| formula | system | functional | remark | site-to-site standard deviation of the vertical transition level (0 → -1) relative to the valence band maximum [eV] | site-to-site standard deviation of the vertical transition level (-1 → 0) relative to the valence band maximum [eV] |
|---|---|---|---|---|---|
| O66.67Si33.33 glass | lanthanum-for-silicon substitution | HSE06 | this method missed its lab check; a learned potential made the glass; HSE06 spreads holes too much in silica | 0.41 | 0.10 |